Relaxed structures from a DFT study of interstitial O near the interface of Hf0.5Zr0.5O2/SiO2 on Si(001)

They can include metastable forms and reference structures, such as a clean host or a free molecule. Learned potentials proposed many of the starting structures, and made any amorphous part.

A periodic cell (H4Hf17O131Si122Zr16, charge -2), relaxed in r2SCAN:
290
Lattice="10.8885 0 0 0 10.8885 0 1.0861 -0.355 38.0228" pbc="T T T"
O 2.88 2.708 0.175
O 8.343 8.095 0.218
Si 9.486 9.252 0.247
Si 4.055 3.841 0.288
Si 1.613 1.713 0.421
Si 2.03 7.03 0.357
Si 4.135 9.371 0.418
Si 7.224 6.951 0.493
Si 7.534 1.78 0.557
Si 9.21 3.56 0.602
Si 0.271 8.13 1.529
Si 2.854 0.032 1.614
Si 8.513 0.003 1.705
Si 5.703 2.766 1.651
Si 3.05 5.449 1.716
Si 5.661 8.176 1.746
Si 8.335 5.364 1.795
Si 0.125 2.745 1.859
Si 4.303 1.358 2.974
Si 9.817 6.775 2.99
Si 1.559 9.506 2.995
Si 7.067 9.555 3.043
Si 1.59 4.139 3.07
Si 4.368 6.783 3.127
Si 9.809 1.271 3.194
Si 6.957 4.081 3.16
Si 5.661 0.005 4.383
Si 2.959 2.717 4.374
Si 8.378 2.682 4.444
Si 0.243 5.469 4.439
Si 8.436 8.145 4.365
Si 2.941 8.167 4.388
Si 5.674 5.445 4.534
Si 0.286 10.813 4.491
Si 1.639 1.348 5.786
Si 7.012 1.337 5.787
Si 4.282 4.057 5.803
Si 9.766 4.067 5.776
Si 1.599 6.82 5.785
Si 7.091 6.813 5.803
Si 4.318 9.519 5.764
Si 9.767 9.472 5.796
Si 8.394 -0.032 7.119
Si 0.248 2.702 7.135
Si 5.668 2.705 7.141
Si 2.941 5.445 7.14
Si 5.696 8.165 7.14
Si 2.984 -0.006 7.16
Si 8.425 5.424 7.164
Si 0.236 8.132 7.166
Si 9.751 1.332 8.48
Si 4.348 1.353 8.529
Si 1.596 4.086 8.501
Si 7.032 4.056 8.501
Si 4.331 6.781 8.496
Si 9.778 6.777 8.543
Si 1.604 9.501 8.499
Si 7.063 9.515 8.515
Si 11.092 -0.052 9.834
Si 2.993 2.757 9.849
Si 5.727 -0.003 9.876
Si 8.38 2.678 9.855
Si 5.684 5.417 9.871
Si 11.13 5.412 9.895
Si 8.401 8.139 9.892
Si 2.986 8.153 9.858
Si 1.602 1.345 11.079
Si 9.712 4.051 11.206
Si 1.626 6.79 11.221
Si 7.025 6.775 11.246
Si 4.388 9.506 11.206
Si 7.06 1.332 11.295
Si 4.359 4.076 11.29
Si 9.746 9.5 11.274
Si 3.004 0.053 12.417
Si 11.095 2.619 12.431
Si 8.365 5.408 12.607
Si 3.009 5.494 12.618
Si 11.155 8.138 12.588
Si 5.71 8.151 12.643
Si 8.363 -0.075 12.695
Si 5.72 2.701 12.683
Si 1.566 4.009 13.698
Si 1.719 9.565 13.763
Si 4.32 1.278 13.949
Si 9.826 1.278 13.921
Si 9.773 6.778 13.933
Si 7.045 4.072 14.092
Si 4.295 6.894 14.076
Si 7.035 9.453 14.159
Si 2.656 2.494 15.068
Si 10.98 5.142 15.074
Si 0.593 0.141 15.17
Si 8.778 2.888 15.227
Si 3.332 8.754 15.261
Si 5.145 10.377 15.272
Si 5.88 5.744 15.363
Si 8.286 7.826 15.454
O 1.595 1.363 15.578
O 9.899 4.024 15.653
O 7.128 6.723 15.735
H 0.915 5.769 16.128
O 3.057 3.321 16.396
O 8.301 2.062 16.55
O 11.234 10.229 16.57
H 5.438 -0.067 16.661
O 2.526 8.667 16.696
O 5.12 5.457 16.76
O 8.983 8.117 16.9
O 6.444 3.461 17.531
Si 1.324 9.359 17.569
O 10.079 5.912 17.874
Si 7.833 2.722 17.98
Si 2.59 3.374 17.958
O 1.066 3.977 18.045
Si 5.36 4.559 18.089
Si 9.832 7.49 18.157
O 11.275 8.217 18.204
O 9.174 3.549 18.429
O 2.632 1.888 18.553
O 3.86 4.163 18.61
Si 10.49 4.51 18.605
O 1.955 10.276 18.725
O 7.372 1.705 19.105
O 5.29 7.84 19.081
O 6.177 5.155 19.321
Si 2.02 0.785 19.559
O 9.051 7.688 19.561
O 11.392 1.285 19.879
O 6.575 10.265 20.046
O 10.701 4.779 20.166
Si 7.449 0.658 20.357
O 9.058 0.364 20.467
Hf 5.813 8.486 20.655
O 2.843 0.659 20.92
Si 6.39 5.004 20.905
Si 10.349 1.071 21.08
Si 9.173 8.005 21.162
O 7.848 4.431 21.269
O 5.239 4.025 21.52
O 6.273 6.491 21.523
O 10.338 8.996 21.51
O 3.342 5.819 21.693
O 7.058 1.351 21.757
O 7.748 8.449 21.816
O 10.068 2.463 21.933
Zr 9.768 4.522 21.857
O 4.218 8.346 22.022
O 9.39 6.627 22.07
O 1.605 7.763 22.105
O 2.793 3.209 22.251
Si 3.875 4.397 22.274
O 10.982 0.308 22.365
Si 3.067 7.249 22.391
O 4.942 -0.124 22.733
Hf 3.198 1.065 22.835
Zr 0.661 9.249 23.095
O 11.331 4.86 23.194
Zr 7.545 6.739 23.253
O 2.488 10.04 23.397
Hf 6.435 0.985 23.582
O 1.57 1.844 23.838
O 4.857 2.224 23.779
O 3.801 4.683 23.919
O 6.464 5.081 23.859
Hf 10.424 1.589 23.974
O 8.867 4.92 23.957
Zr 4.487 9.262 24.041
O 8.404 2.066 24.079
O 3.323 7.235 24.07
O 5.889 7.648 24.135
Hf 1.847 3.842 24.232
O 11.464 7.858 24.671
O 10.577 -0.221 24.791
Zr 10.413 6.058 24.773
O 8.705 7.492 24.818
O 6.311 10.18 24.812
Zr 7.529 3.686 25.036
Hf 5.042 5.994 25.015
O 3.712 0.464 25.18
O 10.952 3.144 25.321
O 1.37 5.525 25.539
O 6.562 1.701 25.648
Zr 4.534 2.311 25.894
O 2.667 3.089 26.011
O 5.607 4.117 25.991
Hf 2.151 7.372 25.996
O 3.695 8.825 26.001
O 6.688 6.326 26.409
O 3.763 6.096 26.567
O 8.604 9.764 26.595
Zr 6.798 -0.206 26.734
O 9.739 6.017 26.664
Hf 8.278 7.609 26.801
Hf 10.511 10.465 26.807
O 1.43 0.817 26.94
O 1.242 9.141 26.905
Zr 3.021 10.502 26.906
O 7.978 3.762 26.985
O 9.913 1.491 27.116
Hf 0.889 2.755 27.182
O 4.736 0.837 27.459
O 6.455 8.844 27.612
Zr 6.463 4.926 27.925
O 1.868 6.904 28.09
O 9.938 7.935 28.11
O 7.292 1.096 28.263
O 10.359 3.934 28.286
Hf 8.84 2.516 28.437
O 4.879 3.562 28.408
O 2.187 3.799 28.42
Zr 3.3 5.51 28.514
O 7.994 6.165 28.638
Hf 9.918 5.881 28.8
O 5.17 6.396 28.932
O 2.772 9.686 28.926
O 10.591 10.349 28.937
Zr 11.695 8.529 29.022
Zr 5.598 1.822 29.261
Hf 5.744 8.336 29.43
O 0.895 1.877 29.47
O 7.247 3.447 29.487
O 5.384 10.463 29.788
O 3.7 1.484 29.982
O 11.049 6.943 30.206
Hf 2.352 2.964 30.272
O 9.225 1.883 30.359
O 7.349 8.213 30.446
O 2.935 5.099 30.46
Zr 10.862 0.499 30.65
Hf 3.553 10.341 30.58
O 9.512 4.669 30.84
O 4.383 8.448 30.973
O 0.931 9.368 30.968
O 5.818 2.498 31.349
Zr 7.894 3.24 31.463
O 1.959 0.855 31.718
O 1.038 3.702 31.718
Si 10.559 4.508 32.04
Si 7.691 8.429 32.002
O 3.473 3.356 32.182
O 7.075 4.956 32.173
Hf 11.15 7.865 32.181
O 2.375 7.221 32.348
O 9.157 7.885 32.282
O 9.87 0.108 32.397
O 7.441 9.976 32.388
Zr 2.496 5.183 32.521
Si 4.815 2.596 32.618
O 11.2 5.822 32.718
O 7.791 1.724 32.76
O 3.225 9.838 32.805
O 6.502 7.616 32.857
Si 8.392 0.256 33.012
Hf 4.057 7.957 33.004
Si 2.758 0.473 33.092
O 4.265 1.129 33.063
O 4.734 5.957 33.054
O 9.787 3.584 33.175
Si 6.378 5.964 33.182
O 5.431 3.333 33.95
O 11.203 8.704 34.006
O 1.935 0.768 34.425
O 2.43 5.205 34.51
O 8.239 0.055 34.643
O 7.191 5.851 34.605
Si 9.995 3.435 34.816
O 3.42 7.633 34.902
O 11.516 2.879 35.191
O 9.271 7.461 35.349
O 8.81 2.501 35.371
O 9.641 4.902 35.394
Si 10.772 8.132 35.431
Si 1.963 1.949 35.536
O 3.488 2.549 35.463
Si 5.114 2.807 35.464
Si 2.456 6.468 35.51
Si 7.814 1.243 35.643
O 6.204 1.587 35.637
Si 8.494 6.056 35.555
O 11.839 6.989 35.848
O 5.447 3.813 36.716
O 10.813 9.224 36.681
O 1.877 1.258 37.011
O 2.896 5.889 36.981
O 8.161 0.771 37.15
O 7.876 5.992 37.067
H 5.875 9.59 37.236
H 10.799 3.642 37.309
O 4.141 7.88 37.972

A periodic cell (H4Hf17O131Si122Zr16, charge -2), relaxed in r2SCAN:
290
Lattice="10.8885 0 0 0 10.8885 0 1.0861 -0.355 38.0228" pbc="T T T"
O 2.879 2.693 0.15
O 8.346 8.076 0.202
Si 4.052 3.827 0.297
Si 9.482 9.24 0.263
Si 1.611 1.703 0.426
Si 2.028 7.026 0.371
Si 4.135 9.361 0.445
Si 7.223 6.941 0.507
Si 7.528 1.77 0.573
Si 9.206 3.548 0.621
Si 2.851 0.024 1.636
Si 0.269 8.122 1.551
Si 8.506 -0.011 1.722
Si 5.698 2.753 1.67
Si 3.045 5.436 1.726
Si 8.332 5.354 1.814
Si 5.663 8.163 1.768
Si 0.128 2.733 1.872
Si 4.302 1.347 3.002
Si 9.816 6.763 3.016
Si 1.559 9.496 3.023
Si 1.592 4.125 3.093
Si 4.366 6.768 3.147
Si 7.068 9.539 3.072
Si 9.812 1.257 3.21
Si 6.957 4.069 3.184
Si 5.664 -0.008 4.415
Si 2.963 2.709 4.409
Si 8.439 8.132 4.4
Si 2.944 8.154 4.418
Si 8.383 2.668 4.47
Si 0.247 5.457 4.467
Si 0.287 10.804 4.521
Si 5.671 5.434 4.558
Si 1.642 1.338 5.825
Si 7.021 1.322 5.82
Si 4.289 4.048 5.843
Si 9.771 4.053 5.81
Si 1.603 6.807 5.821
Si 7.088 6.798 5.836
Si 4.322 9.505 5.802
Si 9.773 9.461 5.833
Si 2.993 -0.015 7.203
Si 8.402 -0.045 7.164
Si 0.255 2.695 7.18
Si 5.682 2.693 7.179
Si 2.948 5.437 7.185
Si 8.422 5.405 7.199
Si 0.241 8.12 7.207
Si 5.702 8.153 7.185
Si 9.763 1.318 8.529
Si 4.342 6.767 8.55
Si 1.619 9.484 8.544
Si 4.368 1.345 8.572
Si 7.049 4.029 8.558
Si 1.605 4.077 8.554
Si 9.771 6.761 8.576
Si 7.071 9.503 8.566
Si 11.109 -0.064 9.881
Si 5.74 -0.011 9.932
Si 8.399 2.651 9.93
Si 3.023 2.755 9.898
Si 5.698 5.392 9.922
Si 11.126 5.412 9.935
Si 3.001 8.149 9.916
Si 8.399 8.112 9.945
Si 1.634 1.335 11.118
Si 9.732 4.042 11.271
Si 1.632 6.773 11.261
Si 7.011 6.758 11.312
Si 4.423 9.489 11.272
Si 9.753 9.482 11.312
Si 7.075 1.303 11.386
Si 4.363 4.086 11.367
Si 3.041 0.053 12.474
Si 11.163 2.627 12.479
Si 11.184 8.15 12.624
Si 8.364 5.391 12.673
Si 3.054 5.557 12.688
Si 5.647 8.055 12.735
Si 5.729 2.693 12.767
Si 8.377 10.741 12.782
Si 1.661 4.005 13.755
Si 1.777 9.551 13.822
Si 9.922 1.217 13.916
Si 9.819 6.75 13.944
Si 4.352 1.261 14.043
Si 7.128 3.991 14.18
Si 4.432 6.713 14.241
Si 7.034 9.309 14.224
Si 11.031 5.12 15.084
Si 0.695 0.176 15.199
Si 2.744 2.54 15.207
Si 8.908 2.803 15.226
Si 3.375 8.642 15.258
Si 5.162 10.297 15.298
Si 8.363 7.705 15.526
O 1.657 1.413 15.7
O 9.961 4.001 15.69
H 0.91 5.802 16.149
O 7.494 6.452 16.107
Si 6.588 5.101 16.208
O 3.173 3.38 16.546
O 8.518 1.973 16.602
O 11.283 10.253 16.589
H 5.444 -0.157 16.698
O 2.577 8.653 16.752
O 9.131 8.238 16.886
O 5.232 5.6 16.969
O 7.194 4.015 17.284
Si 1.409 9.442 17.578
Si 8.048 2.799 17.93
Si 2.585 3.662 18.036
O 1.011 4.045 17.979
O 10.084 6.005 17.966
Si 9.908 7.608 18.168
O 11.34 8.36 18.344
Si 4.847 5.692 18.537
O 9.36 3.472 18.623
O 2.109 10.5 18.604
Si 10.537 4.596 18.654
O 3.408 4.918 18.681
O 2.742 2.264 18.844
O 7.277 1.794 18.962
O 4.984 7.224 19.121
O 5.941 4.825 19.365
Si 2.074 0.956 19.536
O 8.987 7.813 19.516
O 11.392 1.296 19.819
O 6.528 10.148 19.879
Si 7.371 0.647 20.164
O 10.8 4.899 20.215
O 9.001 0.401 20.31
Hf 5.83 8.333 20.552
O 2.824 0.694 20.93
Si 6.37 4.844 20.906
Si 10.302 1.079 20.974
Si 9.062 8.015 21.125
O 7.837 4.297 21.215
O 6.324 6.41 21.391
O 6.954 1.233 21.61
O 10.199 8.965 21.618
O 5.236 3.967 21.672
O 3.386 5.837 21.677
O 7.59 8.462 21.728
Zr 9.757 4.518 21.804
O 10.04 2.463 21.854
O 4.306 8.337 21.876
O 9.232 6.606 21.972
O 1.654 7.851 21.991
O 10.909 0.301 22.278
O 2.744 3.246 22.274
Si 3.847 4.41 22.318
Si 3.09 7.291 22.32
O 4.91 -0.119 22.709
Hf 3.178 1.086 22.822
Zr 11.541 9.268 23.063
O 11.286 4.876 23.176
Zr 7.507 6.72 23.258
O 2.493 10.046 23.373
Hf 6.423 0.998 23.503
O 1.52 1.832 23.796
O 4.843 2.226 23.76
O 6.426 5.095 23.835
Hf 10.388 1.582 23.895
O 3.743 4.719 23.947
O 8.829 4.932 23.929
O 8.354 2.074 23.981
O 3.325 7.302 23.99
Zr 4.473 9.31 24.043
O 5.862 7.662 24.086
Hf 1.793 3.84 24.222
O 11.45 7.855 24.604
O 10.562 -0.212 24.742
Zr 10.377 6.059 24.762
O 8.677 7.494 24.783
O 6.303 10.209 24.766
Zr 7.497 3.68 25.01
Hf 5.016 6.019 25.01
O 3.704 0.458 25.162
O 10.913 3.135 25.287
O 1.339 5.537 25.518
O 6.553 1.717 25.61
Zr 4.52 2.314 25.877
O 2.64 3.075 25.978
O 5.582 4.132 25.961
Hf 2.121 7.386 25.971
O 3.678 8.831 25.983
O 6.661 6.344 26.38
O 3.725 6.121 26.533
O 9.714 6.034 26.647
O 8.59 9.773 26.555
Zr 6.788 -0.186 26.706
Hf 8.255 7.623 26.79
Hf 10.495 10.483 26.776
O 1.413 0.819 26.91
O 7.957 3.772 26.948
O 1.215 9.145 26.867
Zr 3.001 10.506 26.9
O 9.891 1.5 27.095
Hf 0.864 2.757 27.164
O 4.726 0.839 27.432
O 6.445 8.863 27.587
Zr 6.442 4.931 27.905
O 1.84 6.92 28.056
O 9.902 7.944 28.099
O 7.276 1.109 28.232
O 10.337 3.949 28.257
Hf 8.822 2.53 28.424
O 4.867 3.56 28.372
O 2.172 3.807 28.386
Zr 3.269 5.525 28.499
O 7.965 6.181 28.611
Hf 9.892 5.891 28.797
O 5.148 6.404 28.893
O 2.746 9.699 28.907
O 10.577 10.361 28.901
Zr 11.665 8.538 29.008
Zr 5.584 1.829 29.251
O 0.877 1.89 29.434
Hf 5.727 8.348 29.412
O 7.233 3.464 29.462
O 5.369 10.476 29.765
O 3.681 1.494 29.95
O 11.035 6.949 30.181
O 9.211 1.893 30.331
Hf 2.333 2.977 30.25
O 2.915 5.109 30.429
O 7.326 8.22 30.431
Zr 10.847 0.508 30.629
Hf 3.538 10.351 30.566
O 9.5 4.681 30.817
O 4.367 8.459 30.946
O 0.899 9.377 30.945
O 5.802 2.512 31.327
Zr 7.878 3.253 31.458
O 1.938 0.865 31.689
O 1.024 3.712 31.695
Si 10.545 4.517 32.025
Si 7.676 8.434 31.989
O 3.464 3.37 32.152
O 7.061 4.964 32.163
Hf 11.137 7.878 32.187
O 2.365 7.227 32.326
O 9.144 7.888 32.252
O 9.855 0.119 32.367
O 7.432 9.982 32.371
Zr 2.485 5.19 32.521
Si 4.8 2.605 32.604
O 7.777 1.728 32.727
O 11.189 5.832 32.697
O 6.489 7.623 32.844
O 3.198 9.846 32.77
Si 8.38 0.263 33.001
O 4.245 1.131 33.017
O 4.721 5.967 33.036
Hf 4.041 7.966 33
Si 2.735 0.483 33.071
O 9.772 3.594 33.155
Si 6.367 5.971 33.181
O 5.414 3.331 33.937
O 11.177 8.712 34
O 1.919 0.775 34.405
O 2.426 5.219 34.494
O 8.234 0.066 34.626
O 7.178 5.858 34.599
Si 9.985 3.439 34.807
O 3.405 7.642 34.88
O 11.508 2.882 35.169
O 8.795 2.505 35.342
O 9.254 7.465 35.333
O 3.478 2.547 35.435
O 9.629 4.909 35.372
Si 10.752 8.138 35.436
Si 1.954 1.948 35.535
Si 5.105 2.805 35.463
Si 2.446 6.476 35.512
Si 7.808 1.246 35.645
O 6.197 1.583 35.612
Si 8.481 6.06 35.562
O 11.823 6.986 35.816
O 5.441 3.804 36.713
O 10.808 9.217 36.686
O 1.874 1.255 37.002
O 2.888 5.905 36.974
O 8.162 0.782 37.144
O 7.872 5.987 37.069
H 10.776 3.619 37.314
H 5.876 9.582 37.261
O 4.145 7.87 37.976

A periodic cell (H4Hf17O131Si122Zr16), relaxed in r2SCAN:
290
Lattice="10.8885 0 0 0 10.8885 0 1.0861 -0.355 38.0228" pbc="T T T"
O 2.894 2.696 0.181
O 8.361 8.081 0.237
Si 4.065 3.832 0.288
Si 9.497 9.245 0.257
Si 1.62 1.707 0.417
Si 2.044 7.029 0.357
Si 4.156 9.366 0.438
Si 7.236 6.941 0.503
Si 7.545 1.774 0.556
Si 9.226 3.553 0.612
Si 0.288 8.126 1.543
Si 2.868 0.028 1.629
Si 8.523 -0.003 1.716
Si 5.718 2.759 1.662
Si 3.062 5.442 1.722
Si 8.35 5.355 1.812
Si 5.68 8.167 1.768
Si 0.142 2.737 1.871
Si 4.323 1.35 2.992
Si 9.837 6.765 3.007
Si 1.58 9.497 3.014
Si 1.611 4.128 3.087
Si 4.384 6.77 3.144
Si 7.088 9.544 3.066
Si 9.828 1.261 3.207
Si 6.976 4.069 3.179
Si 5.685 -0.002 4.409
Si 2.984 2.71 4.401
Si 8.461 8.135 4.392
Si 2.963 8.158 4.413
Si 8.403 2.672 4.466
Si 0.266 5.46 4.462
Si 0.309 10.805 4.512
Si 5.694 5.436 4.555
Si 1.665 1.337 5.816
Si 7.045 1.325 5.817
Si 4.311 4.047 5.836
Si 9.793 4.054 5.804
Si 1.624 6.807 5.815
Si 7.116 6.798 5.83
Si 4.346 9.508 5.793
Si 9.796 9.464 5.824
Si 3.016 -0.015 7.198
Si 8.432 -0.041 7.157
Si 0.278 2.691 7.171
Si 5.705 2.696 7.176
Si 2.97 5.437 7.177
Si 8.45 5.407 7.199
Si 0.263 8.123 7.202
Si 5.729 8.156 7.175
Si 9.79 1.321 8.528
Si 1.63 4.071 8.541
Si 4.367 6.769 8.535
Si 1.636 9.489 8.54
Si 4.39 1.343 8.566
Si 7.073 4.032 8.553
Si 9.801 6.766 8.577
Si 7.104 9.504 8.553
Si 11.136 -0.061 9.89
Si 5.781 -0.007 9.921
Si 3.038 2.745 9.893
Si 8.424 2.656 9.926
Si 5.717 5.402 9.916
Si 11.157 5.4 9.931
Si 3.03 8.147 9.908
Si 8.43 8.123 9.943
Si 1.657 1.334 11.134
Si 4.425 9.518 11.248
Si 9.751 4.05 11.268
Si 4.404 4.062 11.347
Si 1.65 6.791 11.252
Si 7.045 6.757 11.298
Si 9.782 9.486 11.321
Si 7.107 1.307 11.381
Si 3.078 0.069 12.504
Si 11.17 2.627 12.486
Si 11.2 8.134 12.641
Si 8.395 5.408 12.676
Si 3.009 5.454 12.674
Si 5.731 8.133 12.717
Si 5.758 2.685 12.767
Si 8.403 10.754 12.791
Si 1.628 3.978 13.821
Si 1.803 9.538 13.811
Si 9.937 1.232 13.93
Si 9.83 6.761 13.968
Si 4.116 7.045 14.03
Si 4.375 1.289 14.073
Si 7.113 4.035 14.154
Si 7.068 9.354 14.27
Si 11.029 5.149 15.136
Si 0.707 0.182 15.255
Si 2.764 2.544 15.259
Si 8.904 2.827 15.269
Si 3.387 8.802 15.441
Si 5.23 10.382 15.377
Si 8.388 7.733 15.549
O 1.701 1.383 15.729
O 9.944 4.029 15.704
O 7.47 6.483 16.047
Si 6.596 5.129 16.25
H 0.928 5.838 16.178
O 8.472 2.001 16.611
O 3.178 3.398 16.573
O 11.259 10.254 16.612
H 5.529 -0.078 16.771
O 2.552 8.721 16.85
O 5.208 5.663 16.907
O 9.131 8.255 16.904
O 7.201 4.05 17.287
Si 1.357 9.503 17.686
Si 8.035 2.823 17.972
O 0.999 4.086 17.962
O 10.074 6.028 17.96
Si 2.573 3.713 18.069
Si 9.88 7.621 18.217
O 11.306 8.392 18.397
Si 4.829 5.774 18.513
O 9.367 3.491 18.6
O 3.388 5.003 18.637
O 2.065 10.584 18.646
Si 10.534 4.625 18.683
O 2.732 2.327 18.882
O 7.235 1.837 18.97
O 4.972 7.306 19.058
O 5.922 4.896 19.317
O 8.935 7.829 19.523
Si 2.054 1.036 19.615
O 11.37 1.377 19.851
O 6.513 10.193 19.864
Si 7.348 0.684 20.192
O 10.794 4.933 20.226
O 8.983 0.467 20.285
Hf 5.817 8.381 20.559
Si 6.358 4.9 20.873
O 2.813 0.743 20.978
Si 10.267 1.137 21
O 7.83 4.346 21.143
Si 9.04 8.065 21.14
O 6.317 6.468 21.347
O 6.937 1.269 21.628
O 5.218 4.025 21.627
O 10.202 9.01 21.568
O 3.367 5.88 21.653
O 7.571 8.527 21.733
Zr 9.729 4.565 21.836
O 10 2.518 21.869
O 4.288 8.377 21.854
O 9.208 6.655 21.973
O 1.64 7.906 21.966
O 10.856 0.343 22.292
O 2.744 3.283 22.277
Si 3.838 4.457 22.308
Si 3.068 7.332 22.307
O 4.893 -0.08 22.72
Hf 3.182 1.148 22.892
Zr 11.526 9.311 23.059
O 11.274 4.919 23.172
Zr 7.487 6.775 23.271
O 2.469 10.086 23.393
Hf 6.395 1.036 23.537
O 1.489 1.879 23.792
O 4.843 2.281 23.786
O 6.409 5.148 23.802
Hf 10.362 1.624 23.927
O 3.728 4.78 23.927
O 8.813 4.959 23.907
O 8.324 2.107 23.987
O 3.301 7.347 23.973
Zr 4.451 9.346 24.044
O 5.839 7.705 24.077
Hf 1.789 3.884 24.226
O 11.426 7.883 24.583
O 10.548 -0.178 24.745
Zr 10.357 6.083 24.772
O 8.66 7.515 24.786
O 6.274 10.236 24.779
Zr 7.465 3.715 24.996
Hf 4.996 6.058 25.004
O 3.679 0.527 25.176
O 10.899 3.189 25.291
O 1.327 5.575 25.516
O 6.532 1.74 25.64
O 5.567 4.178 25.916
Zr 4.527 2.352 25.995
O 2.633 3.112 25.969
Hf 2.095 7.427 25.952
O 3.657 8.861 25.972
O 6.649 6.354 26.367
O 3.702 6.159 26.529
O 8.577 9.78 26.555
Zr 6.762 -0.188 26.721
O 9.704 6.059 26.654
Hf 8.234 7.64 26.806
Hf 10.469 10.515 26.777
O 1.4 0.851 26.916
O 7.944 3.789 26.931
O 1.181 9.168 26.86
Zr 2.977 10.524 26.9
O 9.881 1.537 27.076
Hf 0.857 2.788 27.162
O 4.745 0.754 27.447
O 6.444 8.847 27.6
Zr 6.418 4.92 27.878
O 1.799 6.953 28.047
O 9.863 7.956 28.13
O 7.299 1.091 28.24
O 4.913 3.386 28.194
O 10.33 3.972 28.261
Hf 8.81 2.55 28.417
O 2.194 3.82 28.383
Zr 3.204 5.582 28.491
O 7.932 6.179 28.602
Hf 9.862 5.906 28.814
O 5.12 6.366 28.884
O 2.719 9.707 28.902
O 10.553 10.389 28.9
Zr 11.628 8.566 29.012
Zr 5.604 1.772 29.264
O 0.871 1.913 29.434
Hf 5.722 8.318 29.419
O 7.209 3.47 29.455
O 5.369 10.452 29.78
O 3.681 1.488 29.946
O 11.027 6.961 30.189
O 9.2 1.919 30.328
Hf 2.336 2.978 30.252
O 2.929 5.107 30.426
O 7.314 8.199 30.446
Zr 10.835 0.533 30.63
Hf 3.525 10.344 30.559
O 9.486 4.699 30.822
O 4.346 8.44 30.934
O 11.767 9.395 30.946
O 5.791 2.522 31.324
Zr 7.864 3.267 31.452
O 1.935 0.878 31.69
O 1.018 3.73 31.683
Si 10.538 4.528 32.023
Si 7.668 8.443 32
O 3.452 3.372 32.163
O 7.057 4.978 32.171
Hf 11.128 7.886 32.184
O 2.357 7.234 32.33
O 9.137 7.902 32.272
O 9.848 0.142 32.368
O 7.425 9.996 32.361
Zr 2.478 5.199 32.514
Si 4.794 2.612 32.605
O 7.766 1.745 32.731
O 11.181 5.841 32.702
O 3.197 9.854 32.761
O 6.479 7.638 32.862
Si 8.37 0.278 32.993
O 4.245 1.139 33.032
O 4.716 5.974 33.043
Hf 4.037 7.972 32.995
Si 2.736 0.491 33.066
O 9.777 3.598 33.157
Si 6.361 5.983 33.188
O 5.413 3.339 33.938
O 11.185 8.715 34.007
O 1.925 0.779 34.408
O 2.418 5.221 34.495
O 8.227 0.073 34.622
O 7.177 5.867 34.608
Si 9.989 3.444 34.802
O 3.404 7.649 34.885
O 11.51 2.886 35.183
O 8.805 2.51 35.356
O 9.633 4.912 35.38
O 9.259 7.471 35.355
Si 10.76 8.139 35.435
Si 1.957 1.954 35.529
O 3.482 2.554 35.457
Si 5.108 2.812 35.458
Si 2.447 6.481 35.504
Si 7.811 1.253 35.637
O 6.201 1.595 35.628
Si 8.485 6.063 35.557
O 11.83 6.995 35.843
O 5.445 3.812 36.717
O 10.812 9.224 36.692
O 1.88 1.261 37.008
O 2.901 5.906 36.972
O 8.167 0.782 37.144
O 7.882 5.987 37.076
H 10.812 3.642 37.319
H 5.904 9.588 37.263
O 4.165 7.875 37.987
